compound; space group; case; method; remark; result
Ba3Y2Cu2PtO10; C2/m, #12; -; r2SCAN meta-GGA; -; "nearest-neighbour Cu–O distance 1.94 Å; nearest-neighbour Pt–O distance 2.01 Å; nearest-neighbour Y–O distance 2.25 Å; nearest-neighbour Ba–O distance 2.50 Å"
(101) LaScGe surface; I4/mmm, #139; top layer Sc, then La; r2SCAN meta-GGA; -; electron work function 2.9 eV
(010) Ba4Fe3Se10 surface; P21/c, #14; top layer Se, then half a layer of Fe, Se, Se, Ba, Ba and FeSe2, from the bulk band edges; r²SCAN+rVV10; -; ionization energy 4.8 eV
YIr3B2; P6/mmm, #191; -; r2SCAN meta-GGA; -; "nearest-neighbour Ir–B distance 2.22 Å; first-neighbor distance r(Y–Y) 3.12 Å"
indium(II) telluride; R-3m, #166; substitutional Sb impurity at the Te site; DD-RSH-CAM; -; "E(0/-1) - E_VBM 0.03 eV; E_CBM - E(0/-1) 1.15 eV"
α-GeTe; R3m; Er on Ge's site; DD-RSH-CAM; "further charges may be stable; 4f levels left out"; "E(+1/0) - E_VBM 0.56 eV; E_CBM - E(+1/0) 0.00 eV"
CaZr(SO4)3; R3c, #161; substitutional La impurity at the Ca site, in the growth that favours it most; r²SCAN with HSE06 band edges; further charges may be stable; "defect formation energy of the +1 charge state for EF at the valence band edge -2.74 eV; defect formation energy of the 0 charge state for EF at the valence band edge 1.50 eV"
PbAc2Br2; R-3m, #166; -; HSE06 hybrid DFT; -; computed Eg (1L) 0.82 eV